{"compound": "amorphous InGaZnO4", "system": "O atom (bonded to 1 In, 2 Ga and 1 Zn; 3.15 Å from the defect) at interstitial H (charge -1; as a hydroxyl; nearest metals Zn at 2.3 Å, Ga at 2.5 Å, Zn at 2.8 Å, Ga at 2.9 Å and Ga at 3.2 Å)", "method": "HSE06 on r2SCAN geometries", "remark": "such values missed their lab check; a learned potential made the glass; it may ionize in a larger cell; metals trap two of the electrons, and in HSE06 such forms are almost never as stable as charge +1; includes a lasting rearrangement of the glass", "nuclear quadrupole coupling constant C_Q of ¹⁷O [MHz]": 3.67}
{"compound": "decomposition of surface-bound CH3NC(CH3)NC to surface-bound CH2NC(CH3)NC and hydrogen adatom on Ru(0001)", "method": "harmonic transition-state theory on r2SCAN+rVV10//rev-vdW-DF2", "remark": "the same calculation in rev-vdW-DF2 missed its lab check on barriers", "lg(k_fwd/s⁻¹) at 200 °C": 9.8, "lg(k_fwd/s⁻¹) at 300 °C": 10.3, "lg(k_fwd/s⁻¹) at 400 °C": 10.7, "base-10 logarithm of the per-site reverse rate constant in s⁻¹ at 300 °C and unit coverages": 6.2}
{"compound": "gaseous BFI2⁺", "system": "doublet, rearranged, cation of: fluorodiiodoborane", "method": "ωB97X-D3(BJ)", "zero-point energy EZP [eV]": 0.200}
{"compound": "Rh_i in amorphous Ru50Ta50", "system": "seeded in the largest open-volume sites and relaxed, site-averaged", "method": "r²SCAN", "remark": "not checked against measurements; a learned potential made the glass", "solution energy relative to bulk Rh [eV]": -0.17}
{"compound": "bare wurtzite ZnO(10-10)", "system": "reaction Zn* + 2 CH3OH(g) → Zn vacancy holding 2 H + Zn(OCH3)2(g) at a top Zn atom (originally bonded to 3 O), 1.34 nm² cell", "method": "RPBE//r2SCAN+rVV10", "remark": "r2SCAN+rVV10 missed its lab check on which materials etch", "overall reaction energy per removed atom [eV]": 0.44}
{"compound": "Mo2N(001) slab (β phase, Mo/N termination) with Mo(PF3)2 adsorbed", "method": "rev-vdW-DF2", "remark": "some starts fell apart, so it may be short-lived", "Bader net charge Q_ads [e]": -0.78, "ΔWF on adsorption, 1.08 nm² per adsorbate [eV]": 0.66, "highest harmonic wavenumber of the adsorbate [1/cm]": 793}
{"compound": "dissociation of adsorbed SiFI into SiF* and I* on Si-terminated Mo3Si(110)", "method": "RPBE//rev-vdW-DF2", "activation energy from the adsorbed reactant [eV]": 0.21}
{"compound": "intermediate of the gas-phase ligand exchange NiCp2 + AlH3 → NiHCp + AlH2Cp", "system": "total spin 1, having the pre-existing bonds as well as the new ones", "method": "PW6B95-D3(BJ)//ωB97X-D3(BJ)", "remark": "not checked against measurements", "298 K enthalpy referenced to the isolated reactants [kJ/mol]": -54.6}
{"compound": "aluminum- and titanium-doped Pca2_1 HfO2 with the two dopants on 6.25% and 3.12% of the cation sites respectively and 1.56% of the O sites vacant for charge compensation", "system": "cell and ions relaxed to zero stress, single Hf29Al2TiO63 SQS cell", "method": "PBEsol", "εr^S (static, mean)": 24.8, "static dielectric constant for E ∥ a (long axis), clamped cell": 20.3, "b-axis static k value at fixed strain": 26.2, "εcc(0) at fixed strain, c being the polar axis": 28.1}
{"compound": "HfCl4 on amorphous HfO2 (6.7 F per nm²)", "system": "molecularly adsorbed at 0.84 per nm²", "method": "HSE06-D3//r2SCAN+rVV10", "remark": "not checked against measurements; one small patch, and a learned potential made the glass; the surface is metastable, as it has a lower form; a bond of the surface opens", "E_ads (negative for stable adsorption) [eV]": -2.06}
{"compound": "amorphous InGaZnO_x (In/Ga/Zn molar ratio 1/1/2)", "system": "In atom (neighbours O at 2.05, 2.05, 2.13, 2.30 and 2.61 Å; nearest metal Zn at 3.15 Å; 6.39 Å from the defect) at an O vacancy holding one H (charge 0; as H on metal; the missing O was bonded to 1 Ga and 2 Zn; nearest metals Ga at 1.8 Å, Zn at 2.1 Å, Zn at 2.7 Å, Zn at 2.8 Å and Zn at 3.7 Å)", "method": "HSE06 on r2SCAN geometries", "remark": "not checked against measurements; a learned potential made the glass; it may ionize in a larger cell; this method's Ga and In couplings were 30 to 70% too small in two measured radicals; the isotropic part lacks core polarization; this form is never the stable one in HSE06", "A_iso(¹¹⁵In) [MHz]": 91.0, "principal hyperfine parameter Aii of ¹¹⁵In (smallest in magnitude) [MHz]": 90.0, "¹¹⁵In hyperfine interaction along the principal axis of second-strongest coupling [MHz]": 90.0, "¹¹⁵In A-tensor principal value (largest by absolute value) [MHz]": 94.0}
{"compound": "otherwise H-covered 3C-SiC(001)-2×1", "system": "band of the Si-H stretch of SiH bonded to two C and Si (one mode per cell) at the reacting site after the step C2H2(g) → C2H2* (at the two atoms of one dimer (bare Si and bare Si)), simulation cell of 1.5 nm²", "method": "PBEsol", "remark": "the product may have lower forms", "vibrational frequency in the harmonic approximation [1/cm]": 2093}